Sr3GeS4 (Pmn21) / the study of doping limits (r²SCAN+rVV10, against HSE06's band edges) / n-type doping limit (E_CBM − E_F) 1.38 eV / p-type Fermi-level pinning energy above the valence-band maximum 0.28 eV
MgP2 (Pna21) / the study of doping limits (r²SCAN, against HSE06's band edges) / n-type doping limit (E_CBM − E_F) -0.28 eV / p-type Fermi-level pinning energy above the valence-band maximum -0.07 eV
monoclinic gallium telluride / the study of doping limits (r²SCAN+rVV10, against HSE06's band edges) / n-type doping limit (E_CBM − E_F) 0.08 eV / p-type Fermi-level pinning energy above the valence-band maximum -0.69 eV
CaIn2P2 (P63/mmc) / the study of doping limits (r²SCAN+rVV10, against HSE06's band edges) / n-type doping limit (E_CBM − E_F) 0.00 eV / p-type Fermi-level pinning energy above the valence-band maximum -1.18 eV
Zn2GeS4 (I-42m) / the study of doping limits (r²SCAN, against HSE06's band edges) / n-type doping limit (E_CBM − E_F) 0.96 eV / p-type Fermi-level pinning energy above the valence-band maximum 0.79 eV
Cu2GeS3 (Imm2) / the study of doping limits (r²SCAN, against HSE06's band edges) / n-type doping limit (E_CBM − E_F) -0.12 eV / p-type Fermi-level pinning energy above the valence-band maximum -0.51 eV
LaTmO3 (Pnma) / the study of doping limits (r²SCAN, against HSE06's band edges) / n-type doping limit (E_CBM − E_F) 1.04 eV / p-type Fermi-level pinning energy above the valence-band maximum 0.80 eV
Lu2Pt2O7 (Fd-3m) / the study of doping limits (r²SCAN, against HSE06's band edges) / n-type doping limit (E_CBM − E_F) 0.24 eV / p-type Fermi-level pinning energy above the valence-band maximum -0.98 eV / lower of the n-type and p-type doping limits -0.98 eV